monoclinic rubidium silver neptunium telluride (Rb2Ag2NpTe4) [C2/m, no. 12] was studied in r2SCAN+rVV10 shifted to the HSE06 gap, where its calculated optical absorption onset relative to Eg equals 0.42 eV, its optical absorption edge at 10 μm⁻¹ (direct transitions only) equals 1.71 eV, its direct-transition absorption coefficient α(589 nm) equals 11 per μm and its ideal solar cell efficiency η (thickness L = 0.5 μm, direct absorption) equals 17.0 %.